First-principles data

Calculations on interstitial H (charge 0; as H on metal; nearest metals Zn at 1.8 Å, Ga at 2.3 Å, Zn at 2.4 Å, Ga at 2.5 Å and Ga at 3.3 Å) in amorphous InGaZnO4 (cooled at 270 K/ps) with DFT-HSE06 (remark: not checked against measurements; a learned potential made the glass; the structure isn't a minimum in HSE06) yield a −U/2 with U = E(q+1) + E(q−1) − 2E(q), positive if this form is never stable, counting only the hydride at -1 of 1.92 eV.

Calculations on interstitial H (charge 0; as H on metal; nearest metals Zn at 1.8 Å, Zn at 1.9 Å, Ga at 2.5 Å, Ga at 3.2 Å and Zn at 3.5 Å) in amorphous Ga-Zn oxide (Ga:Zn = 1:1) with DFT-HSE06 (remark: not checked against measurements; a learned potential made the glass; the structure isn't a minimum in HSE06) yield a −U/2 with U = E(q+1) + E(q−1) − 2E(q), positive if this form is never stable, counting only the hydride at -1 of 2.31 eV.